Computed values

Task: estimate the r²SCAN result for a Ga atom (with a share of the trapped electrons; neighbours O at 1.86, 1.91 and 1.96 Å; nearest metal Ga at 2.42 Å; 1.7 Å from the defect) at an O vacancy (charge 0; the missing O was bonded to 3 Ga; nearest metals Ga at 1.7 Å, Ga at 2.2 Å, Ga at 2.2 Å, Ga at 3.4 Å and Ga at 3.5 Å) in amorphous In-Ga mixed oxide with a molar In-to-Ga ratio of 1:5 (remark: such values missed their lab check; a learned potential made the glass; includes a lasting rearrangement of the glass; the sign means little, as η is near 1).
Answer: ⁷¹Ga quadrupolar coupling constant C_Q -17.9 MHz and asymmetry parameter of the nuclear quadrupole interaction 0.99

Q: What does LAK on r2SCAN geometries give for a Ga atom (bonded to 4 O; 2.41 Å from the defect) at interstitial H (charge +1; as a hydroxyl; nearest metals Zn at 2.3 Å, Zn at 2.3 Å, Ga at 2.4 Å, Zn at 2.5 Å and Ga at 3.0 Å) in amorphous Ga-Zn mixed oxide with a molar Ga-to-Zn ratio of 1:1 (remark: such values missed their lab check; a learned potential made the glass)?
A: The ⁷¹Ga quadrupolar coupling constant C_Q is 19.5 MHz.

Task: estimate the HSE06 on r2SCAN geometries result for a Ga atom (bonded to 5 O at 1.86 to 2.00 Å) in amorphous InGaZnO4 cooled from the melt at 3 K/ps (pristine, quenched model 6) (remark: such values missed their lab check; a learned potential made the glass).
Answer: ⁷¹Ga quadrupolar coupling constant C_Q -7.0 MHz

Task: estimate the r²SCAN result for a Ga atom (bonded to 4 O; 3.89 Å from the defect) at interstitial H (charge -1; as H on metal; nearest metals Ga at 1.6 Å, Ga at 2.6 Å, Ga at 2.7 Å, Ga at 2.8 Å and Zn at 2.9 Å) in amorphous Ga-Zn mixed oxide with a molar Ga-to-Zn ratio of 5:1 (remark: such values missed their lab check; a learned potential made the glass; usually not the lowest form at this charge).
Answer: ⁷¹Ga quadrupolar coupling constant C_Q 10.1 MHz and asymmetry parameter of the nuclear quadrupole interaction 0.12

Q: What does LAK on r2SCAN geometries give for a Ga atom (neighbours O at 1.84, 1.84 and 1.94 Å; H at 1.54 Å; nearest metal Ga at 2.92 Å; 1.54 Å from the defect) at an O vacancy with one H 3.0 Å away (charge -1; as H on metal; the missing O was bonded to 3 Ga; the metals nearest to the vacant site are Ga at 1.5 Å, Ga at 1.8 Å, Ga at 2.3 Å, Ga at 3.2 Å and Ga at 3.5 Å) in amorphous Ga2O3 (a-Ga2O3) (remark: such values missed their lab check; a learned potential made the glass; metals trap two of the electrons)?
A: The ⁷¹Ga quadrupolar coupling constant C_Q is -24.6 MHz and the asymmetry parameter of the nuclear quadrupole interaction is 0.72.

Q: What does r²SCAN give for a Ga atom (bonded to 4 O; to 5 O without the defect; 2.64 Å from the defect) at interstitial H (charge -1; as H on metal; nearest metals Ga at 1.5 Å, In at 2.5 Å, Ga at 2.6 Å, Ga at 3.1 Å and In at 3.4 Å) in amorphous In-Ga oxide (In:Ga = 2:1) (remark: such values missed their lab check; a learned potential made the glass; usually not the lowest form at this charge; includes a lasting rearrangement of the glass)?
A: The ⁷¹Ga quadrupolar coupling constant C_Q is 29.6 MHz and the asymmetry parameter of the nuclear quadrupole interaction is 0.20.

Task: estimate the LAK on r2SCAN geometries result for a Ga atom (bonded to 4 O; 2.23 Å from the defect) at interstitial H (charge +1; as a hydroxyl; nearest metals Ga at 2.2 Å, Ga at 2.4 Å, Ga at 2.6 Å, Ga at 3.1 Å and Zn at 3.3 Å) in amorphous Ga-Zn mixed oxide with a molar Ga-to-Zn ratio of 2:1 (remark: such values missed their lab check; a learned potential made the glass).
Answer: ⁷¹Ga quadrupolar coupling constant C_Q -11.1 MHz

Q: What does LAK on r2SCAN geometries give for a Ga atom (bonded to 4 O; 3.40 Å from the defect) (the higher in coupling of 2 such) at an O vacancy holding one H (charge -1; as H on metal; the missing O was bonded to 2 In, 1 Ga and 1 Zn; nearest metals In at 2.1 Å, Zn at 2.1 Å, Ga at 2.3 Å, In at 2.9 Å and Ga at 3.4 Å) in amorphous In-Ga-Zn oxide (In:Ga:Zn = 2:3:1) (remark: such values missed their lab check; a learned potential made the glass; it may ionize in a larger cell; metals trap two of the electrons, and in HSE06 such forms are almost never as stable as charge +1)?
A: The ⁷¹Ga quadrupolar coupling constant C_Q is 11.4 MHz.

Q: What does HSE06 on r2SCAN geometries give for a Ga atom (bonded to 4 O at 1.82 to 1.88 Å) (the higher in coupling of 2 such) in amorphous In-Ga mixed oxide with a molar In-to-Ga ratio of 1:2 (pristine, quenched model 8) (remark: such values missed their lab check; a learned potential made the glass)?
A: The ⁷¹Ga quadrupolar coupling constant C_Q is 14.1 MHz.

Q: What does r²SCAN give for a Ga atom (bonded to 4 O; 3.28 Å from the defect) at interstitial H (charge +1; as a hydroxyl; nearest metals Ga at 2.2 Å, Zn at 2.4 Å, Ga at 2.7 Å, In at 2.8 Å and In at 2.9 Å) in a-In–Ga–Zn–O with cation ratio In:Ga:Zn = 1:4:1 (remark: such values missed their lab check; a learned potential made the glass)?
A: The ⁷¹Ga quadrupolar coupling constant C_Q is 10.4 MHz and the asymmetry parameter of the nuclear quadrupole interaction is 0.54.

Task: estimate the r²SCAN result for a Ga atom (bonded to 5 O at 1.89 to 2.07 Å) in a-In–Ga–Zn–O with cation ratio In:Ga:Zn = 3:2:1 (pristine, quenched model 3) (remark: such values missed their lab check; a learned potential made the glass).
Answer: ⁷¹Ga quadrupolar coupling constant C_Q 9.1 MHz and asymmetry parameter of the nuclear quadrupole interaction 0.69

Q: What does HSE06 on r2SCAN geometries give for a Ga atom (bonded to 6 O at 1.86 to 2.21 Å) in amorphous In-Ga oxide (In:Ga = 1:1) (defect-free, quenched sample 6) (remark: such values missed their lab check; a learned potential made the glass)?
A: The ⁷¹Ga quadrupolar coupling constant C_Q is -22.9 MHz.